{"formula": "C7H6CuIN4", "sg": "P-1, no. 2", "xc": "r2SCAN+rVV10", "calculated Eg [eV]": 1.44}
{"formula": "Sr2ZrSnO6", "sg": "Fm-3m, no. 225", "xc": "r²SCAN", "calculated Eg [eV]": 5.01}
{"formula": "La7Ag3", "sg": "P63mc", "xc": "r²SCAN", "calculated Eg [eV]": 0.00}
{"formula": "LiZrO(PO4)", "sg": "C2/c", "xc": "HSE06", "calculated Eg [eV]": 6.19}
{"formula": "CsGdO2", "sg": "P63/mmc", "xc": "HSE06", "calculated Eg [eV]": 4.20}
{"formula": "ordered PbZr0.5Ti0.5O3", "sg": "Cm, no. 8", "xc": "r²SCAN", "calculated Eg [eV]": 3.21}
{"formula": "NdBiO4", "sg": "P2/c, no. 13", "xc": "HSE06", "remark": "4f levels left out", "calculated Eg [eV]": 2.17}
{"formula": "YbSnTeO6", "sg": "P312, no. 149", "xc": "HSE06", "calculated Eg [eV]": 0.00}
{"formula": "Ni3Ge2S2", "sg": "R-3m, no. 166", "xc": "HSE06", "calculated Eg [eV]": 0.00}
{"formula": "H5BNCl", "sg": "Cmc2_1, no. 36", "xc": "HSE06", "calculated Eg [eV]": 7.20}
{"formula": "CsPbTmBr6", "sg": "P312, no. 149", "xc": "r2SCAN+rVV10", "remark": "4f levels left out", "calculated Eg [eV]": 4.43}
{"formula": "Sc3RuPd2Ga3", "sg": "P-62m, no. 189", "xc": "r²SCAN", "calculated Eg [eV]": 0.00}
{"formula": "ordered Rb1.5Na0.5CoCl4", "sg": "P-3m1, no. 164", "xc": "r2SCAN+U+rVV10", "calculated Eg [eV]": 3.52}
{"formula": "Na2AgSb", "sg": "Cmcm", "xc": "HSE06", "calculated Eg [eV]": 1.06}
{"formula": "LiPt4CdP", "sg": "P4/mmm, no. 123", "xc": "r²SCAN", "calculated Eg [eV]": 0.00}
{"formula": "Tl2LaNpSe4", "sg": "P2/m", "xc": "HSE06", "calculated Eg [eV]": 1.97}
{"formula": "Th2PuN5", "sg": "C2/c, no. 15", "xc": "r²SCAN", "calculated Eg [eV]": 0.84}
{"formula": "BaLuGe4N7", "sg": "P6_3mc, no. 186", "xc": "HSE06", "calculated Eg [eV]": 2.98}
{"formula": "lanthanum indate", "sg": "P2_1/m, no. 11", "xc": "HSE06", "calculated Eg [eV]": 3.82}
{"formula": "K2NiRh2Se6", "sg": "C2/m", "xc": "HSE06", "calculated Eg [eV]": 1.04}
{"formula": "C6H4BaN2O5", "sg": "P-1", "xc": "HSE06", "calculated Eg [eV]": 4.45}
{"formula": "Ac3Re2O10", "sg": "C2/m", "xc": "r²SCAN", "calculated Eg [eV]": 0.47}
{"formula": "NiHfF6", "sg": "Fm-3m, no. 225", "xc": "r2SCAN+U", "calculated Eg [eV]": 5.58}
{"formula": "NaPb2LaCl8", "sg": "P2/m", "xc": "HSE06", "calculated Eg [eV]": 4.57}
{"formula": "TlInH", "sg": "P1, no. 1", "xc": "HSE06", "calculated Eg [eV]": 0.00}
{"formula": "SrLaZn2Si2", "sg": "P-3m1, no. 164", "xc": "r²SCAN", "calculated Eg [eV]": 0.00}
{"formula": "Y2CuS4", "sg": "P2_1/m, no. 11", "xc": "HSE06", "calculated Eg [eV]": 0.00}
{"formula": "NiPtO4", "sg": "I4_1md, no. 109", "xc": "HSE06", "calculated Eg [eV]": 0.00}
{"formula": "La2Rh4AuSb3", "sg": "P-4m2, no. 115", "xc": "r²SCAN", "calculated Eg [eV]": 0.00}
{"formula": "Rb2NaCaCl5", "sg": "Cmcm, no. 63", "xc": "HSE06", "calculated Eg [eV]": 6.15}
{"formula": "Ca2Hf7O16", "sg": "R-3, no. 148", "xc": "HSE06", "calculated Eg [eV]": 5.97}
{"formula": "Cs2RuO3", "sg": "P-62c", "xc": "HSE06", "calculated Eg [eV]": 3.42}